{"compound": "BiSbTe3", "space_group": "R3m", "method": "PBE+D3", "volume [Å3/atom]": 33.5}